Calculated properties

CuNY2 (space group Cmcm)
functional: r²SCAN
shear modulus: 48.8 GPa
Young's modulus: 126 GPa
Poisson ratio: 0.29
density: 5.91 g/cm³
hydrostatic bulk modulus: 98.6 GPa
universal anisotropy index: 0.65